At the DFT (r2SCAN) level, interstitial O in amorphous InGaZnO4 (cooled at 3 K/ps) (at a site where it rests at charge 0 as a peroxide ion, with O bonded to Ga at 2.04 Å, Zn at 2.13 Å, In at 2.27 Å, and O bonded to In at 2.16 Å, In at 2.20 Å) (remark: a learned potential made the glass; not checked against measurements, and a related check on crystals missed; a single hole may be bound too weakly; one site in one model) shows a (-1/-2) defect level below the bottom of the conduction band of 0.85 eV and a (-1/-2) defect level above the top of the valence band of 0.50 eV.